DFT results

clean AlN(10-10), surface Al atom (bonded to 3 N; 2.8 Å below the adsorbate-free surface's top heavy atom) beside intact adsorbed BF3, 1.08 nm⁻² coverage | r²SCAN ΔSCF on r²SCAN+rVV10 geometries (remark: its lab check passed, but had no case like this; its calibration, in a metal, may not carry over; at best metastable, as a reacted form is lower; a bond of the surface opens) | BE(Al 2p3/2) relative to E_vac of the surface prior to adsorption (single-line experimental calibration): 78.60 eV